DFT results

Formula & System & Method & Remark & Arrhenius E$_{a}$ of the reaction from the adsorbed state at 250 °C [eV] & log10 of the rate constant from the adsorbed state in s⁻¹ at 250 °C & log10(k$_{rev}$/s⁻¹) at 250 °C & log10 of the reactive uptake coefficient at 250 °C \\
\hline
a-SiO$_{2}$ slab with 4.1 surface OH per nm² & reaction Mo(CO)6 → Mo(CO)5* + CO at a full inhibitor layer of butyl(dimethylamino)dimethylsilane (bound by SiMe2(nBu)(NMe2) + H* → SiC6H15* + C2H7N; 2.1 per nm²), cell footprint 1.45 nm², gas pressure set to 10 Pa & transition-state theory on HSE06-D3(BJ)//r2SCAN+rVV10 & not checked against measurements; one patch of a glass that a learned potential made; the slab has a lower form; with estimated vibrations & 1.68 & -4.1 & 8.6 & -16.6 \\